Pt3Ni [I4/mmm], (100) surface plane, 5.7 Å film by DFT (PBEsol) -> DOS near EF (about ±0.2 eV) 1.596 states/eV per atom, degree of spin polarisation around EF -35.26 %, largest local magnetic moment (spin contribution) 0.855 Bohr magnetons
ZrCoSi [Pnma], (001) surface plane, 7.0 Å film by hybrid DFT (HSE06) -> DOS near EF (about ±0.2 eV) 0.556 states/eV per atom
Fe2Ir5Ni2, (001) surface slab, about 11 Å thick (on the ordered crystal's own axes), with Cu for the outermost Fe by DFT (r2SCAN) -> DOS near EF (about ±0.2 eV) 1.000 states/eV per atom, degree of spin polarisation around EF -3.38 %, largest local magnetic moment (spin contribution) 3.056 Bohr magnetons
Ti2Ru3Al [P4/mmm], (110) surface plane, 8.6 Å film by DFT (r2SCAN) -> DOS near EF (about ±0.2 eV) 0.633 states/eV per atom
Pd3Zn2Al2 [R-3m] by mTASK -> DOS near EF (about ±0.2 eV) 0.222 states/eV per atom
Sc2Pt4AlGe [Amm2], (010) surface plane, 7.0 Å film by optB88-vdW -> DOS near EF (about ±0.2 eV) 0.451 states/eV per atom
CrMn2Ni [Fm-3m], (110) surface plane, 4.0 Å film by DFT (r2SCAN) -> DOS near EF (about ±0.2 eV) 0.754 states/eV per atom, degree of spin polarisation around EF -18.13 %, largest local magnetic moment (spin contribution) 4.029 Bohr magnetons
CaF2-type PtAl2, (311) surface plane, 3.6 Å film by hybrid DFT (HSE06) -> DOS near EF (about ±0.2 eV) 0.590 states/eV per atom
MgRuNiAl [F-43m], (110) surface, 8.4 Å film by MVS (remark: doubtful) -> DOS near EF (about ±0.2 eV) 0.728 states/eV per atom
Y3RhPd2In2Sn [Amm2] by OFR2 -> DOS near EF (about ±0.2 eV) 0.687 states/eV per atom
Mg2PdAl [P6_3/mmc], (11-20) surface plane, 10.9 Å film by vdW-DF-C09 -> DOS near EF (about ±0.2 eV) 0.498 states/eV per atom
Ru2CuO6 [P4_2/mnm], (100) surface plane, 6.7 Å film by DFT (r2SCAN) -> DOS near EF (about ±0.2 eV) 0.618 states/eV per atom